PdPt5Ag2 intermetallic [Immm], +0.8% axial strain in the [001] direction
functional: DFT-r2SCAN
lowest Γ-point phonon frequency excluding acoustic modes (imaginary reported as negative): 73.28 cm^-1

Cd3Mg2Se2Te3 [R3m]
functional: DFT-r2SCAN
ΔEf: -0.84 eV atom⁻¹

zinc gallium sulfide (Zn2Ga2S5) [P-3m1]
functional: HSE06+D3
calculated Eg (direct): 2.146 eV

Cu2ZnGeTe4 [I-4], -1% uniaxial strain along [100]
functional: DFT-r2SCAN
strain energy per atom: 0.391 meV/atom
uniaxial tensile stress (negative in compression): -0.462 GPa

ScTa5 intermetallic [P-62m]
functional: DFT-PBEsol
V/N: 18.6 Å3/atom

RuCo2Ga [Fm-3m], on the lattice of FeCo2Ga
functional: SOGGA
remark: without LO-TO splitting
top zone-centre optical mode: 280 cm^-1

scandium indium gallium nitride (Sc2InGa2N5) [I4mm]
functional: DFT-HSE06
V/N: 10.9 Å3/atom

stannite-type CuMn2InSe4, (001)-plane biaxial strain: -2.25%, cell clamped out of plane
functional: DFT-PBEsol
maximum atom-resolved spin moment: 3.894 μ_B
strain energy per atom: 9.379 meV/atom
average in-plane stress (σxx + σyy)/2 (tensile > 0): -2.978 GPa

CdSe [P42/mnm]
functional: DFT-HSE06
remark: without LO-TO splitting
top zone-centre optical mode: 190 cm^-1

NaLiZnGeSe4 [Pc]
functional: PET-OMat-S (machine-learned potential)
ΔEf: -0.75 eV atom⁻¹

strontium titanium lead oxide (Sr2TiPbO6) [C2/m]
functional: DFT-HSE06
density ρ: 6.657 g/cc
⟨dNN⟩: 2.083 Å
unit cell dimension a: 9.834 Å
unit cell dimension b: 5.698 Å
unit-cell edge length c: 5.741 Å
β angle of the conventional unit cell: 125.3 deg

cesium potassium calcium antimonide (CsKCa2Sb2) [P4mm]
functional: TASK
remark: doubtful
orientationally averaged effective hole mass (harmonic average): 3.481 mₑ